DFT results

formula, space group, case, method, result, lab value
ZnCoF4, Cmmm, -, PET-OMat-S (machine-learned potential), bulk modulus K 98 GPa, -
Zr3CN2, "Immm, No. 71", -, GGA-PBEsol, density of states within about 0.2 eV of the Fermi energy 0.286 states/eV per atom, -
PbSiC2, "P3m1, No. 156", -, PET-MAD-S 1.6 (machine-learned potential), volume per atom 14.2 Å³ per atom, -
AuSbS2, P3m1, -, PET-MAD-S 1.6 (machine-learned potential), wavenumber of the lowest-lying optical phonon at the Brillouin zone centre (negative if imaginary) -77.41 1/cm, -
AlTi4N3 MAX phase, -, (0001) in-plane biaxial strain of +2%, GGA-PBEsol, lattice parameter a 3.023 Å; cell parameter along the c axis 22.98 Å; mass density 4.754 g/cc; mean NN distance 2.181 Å; minimum first-shell distance around Ti 2.066 Å; largest Ti–ligand distance in the first coordination shell 2.136 Å, "unstrained AlTi4N3 (413 MAX phase, P63/mmc): density 4.7 g/cm³; unstrained AlTi4N3 (hexagonal, P63/mmc): a = 2.988 Å"
Ag4In2Cl5Br, "P3m1, No. 156", -, GGA-PBE, calculated bandgap 1.49 eV, -
CrTiCa2O6, "P4/mmm, No. 123", -, PET-OMat-S (machine-learned potential), G_VRH 69.35 GPa; Young's modulus (Voigt–Reuss–Hill average) 183.5 GPa; single-crystal elastic constant C11 292.2 GPa; single-crystal elastic constant C12 104.9 GPa; single-crystal elastic constant C13 119.1 GPa; single-crystal elastic constant C33 282.9 GPa, -
wurtzite BN, -, -, DFT-LDA, bulk modulus K 409 GPa, "bulk modulus 390 GPa (wurtzite, angle-dispersive XRD)"
CdHgZn2Se4, P3m1, +2% biaxial strain in the (11-20) plane, RPBE, volume per atom 29.1 Å³ per atom, -
Zn4S2SeTe, "P3m1, No. 156", "20% unlike-species pairs, P3m1 ordering", Stillinger-Weber (force field), volume per atom 22.9 Å³ per atom, -
tetragonal perovskite TiBaO3, -, (001) in-plane biaxial strain of -1%, HSE, calculated bandgap 3.38 eV, unstrained TiBaO3 (P4mm): band gap 3.25 eV
AlHgSc6C2, "P4/mmm, No. 123", -, GGA-PBEsol, lattice parameter a 4.461 Å; cell parameter along the c axis 8.990 Å; mass density 4.839 g/cc; mean NN distance 2.419 Å; minimum first-shell distance around Hg 3.154 Å; largest Hg–ligand distance in the first coordination shell 3.180 Å, -